{"compound": "Ag2BiCuF8 (silver bismuth copper fluoride)", "space_group": "P-1", "method": "r²SCAN", "nearest-neighbour Cu–F distance [Å]": 1.87, "nearest-neighbour Ag–F distance [Å]": 2.22, "nearest-neighbour Bi–F distance [Å]": 2.30}
{"compound": "CdCo2Se4 (cadmium cobalt selenide)", "space_group": "Fd-3m", "method": "r²SCAN", "nearest-neighbour Co–Se distance [Å]": 2.41, "nearest-neighbour Cd–Se distance [Å]": 2.59}
{"compound": "NaRuO4", "space_group": "I41/a", "method": "r²SCAN", "nearest-neighbour Ru–O distance [Å]": 1.73, "nearest-neighbour Na–O distance [Å]": 2.48}
{"compound": "Br1 F2 N3 Sr6", "space_group": "P-3m1", "method": "r²SCAN", "nearest-neighbour Sr–N distance [Å]": 2.59, "nearest-neighbour Sr–F distance [Å]": 2.77, "nearest-neighbour Sr–Br distance [Å]": 3.24}
{"compound": "La3Ir2Zn4 intermetallic", "space_group": "C2/m", "method": "r²SCAN", "shortest Zn–Zn distance [Å]": 2.52, "nearest-neighbour Ir–Zn distance [Å]": 2.58, "nearest-neighbour La–Ir distance [Å]": 3.05}
{"compound": "LiTl2VCl5", "space_group": "Cmc21", "method": "r2SCAN+U+rVV10", "nearest-neighbour Li–Cl distance [Å]": 2.27, "nearest-neighbour V–Cl distance [Å]": 2.48, "nearest-neighbour Tl–Cl distance [Å]": 3.05}
{"compound": "B2 Ba1 C2", "space_group": "I4/mcm", "method": "r²SCAN", "nearest-neighbour B–C distance [Å]": 1.55, "nearest-neighbour Ba–C distance [Å]": 3.05}
{"compound": "BaFe2F7 (barium iron fluoride)", "space_group": "P21/c", "method": "r2SCAN+U", "nearest-neighbour Fe–F distance [Å]": 1.91, "nearest-neighbour Ba–F distance [Å]": 2.63}
{"compound": "RbPuOsO6 (rubidium plutonium osmium oxide)", "space_group": "Imma", "method": "r²SCAN", "nearest-neighbour Os–O distance [Å]": 1.86, "nearest-neighbour Pu–O distance [Å]": 2.10, "nearest-neighbour Rb–O distance [Å]": 3.25}
{"compound": "Ca2Pt4ZnSn3 intermetallic", "space_group": "P-4m2", "method": "r²SCAN", "nearest-neighbour Pt–Sn distance [Å]": 2.60, "nearest-neighbour Pt–Zn distance [Å]": 2.64, "nearest-neighbour Ca–Pt distance [Å]": 3.32}
{"compound": "Ti2NbB4", "space_group": "Immm", "method": "r²SCAN", "shortest B–B distance [Å]": 1.79, "nearest-neighbour Ti–B distance [Å]": 2.33, "nearest-neighbour Nb–B distance [Å]": 2.43}
{"compound": "Cu1 F1 Ra1 S1", "space_group": "P4/nmm", "method": "r²SCAN", "nearest-neighbour Cu–S distance [Å]": 2.44, "nearest-neighbour Ra–F distance [Å]": 2.69}
{"compound": "LaIrPt intermetallic", "space_group": "Imma", "method": "r²SCAN", "shortest Ir–Ir distance [Å]": 2.46, "nearest-neighbour Ir–Pt distance [Å]": 2.53, "nearest-neighbour La–Ir distance [Å]": 3.22}
{"compound": "Gd2W3O12 (gadolinium tungsten oxide)", "space_group": "Pba2", "method": "r²SCAN", "nearest-neighbour W–O distance [Å]": 1.76, "nearest-neighbour Gd–O distance [Å]": 2.26}
{"compound": "Sr2ZrNbO6", "space_group": "Fm-3m", "method": "r²SCAN", "nearest-neighbour Nb–O distance [Å]": 2.01, "nearest-neighbour Zr–O distance [Å]": 2.08, "nearest-neighbour Sr–O distance [Å]": 2.89}
{"compound": "CsBaTa6Cl18 (cesium barium tantalum chloride)", "space_group": "P-31c", "method": "r2SCAN+rVV10", "nearest-neighbour Ta–Cl distance [Å]": 2.44, "nearest-neighbour Ba–Cl distance [Å]": 3.07, "nearest-neighbour Cs–Cl distance [Å]": 3.53}